1. ruthenia in Pbcn, orthorhombic: r²SCAN magnetic moment 0.00 μB per atom
2. AcAgAlNbO6 in R3, rhombohedral: r²SCAN magnetic moment 0.00 μB per atom
3. CuCoScF7 in P-1, triclinic: r2SCAN+U (remark: the magnetic order is undecided) magnetic moment 0.10 μB per atom
4. KAu2As in I-42d, tetragonal: r2SCAN+rVV10 magnetic moment 0.00 μB per atom
5. Ta10Ag10Zn17Ge4 in P4/m: r²SCAN magnetic moment 0.00 μB per atom
6. Ba3GaTiN4 in P21/c, monoclinic: r²SCAN magnetic moment 0.00 μB per atom
7. Cd3ZnCr8S16 in P63mc: r²SCAN magnetic moment 0.86 μB per atom
8. BaIrTe3 in Pnma, orthorhombic: r²SCAN magnetic moment 0.00 μB per atom